Ta5Te4 (I4/m) by PBEsol → magnetic moment 0.00 μB per atom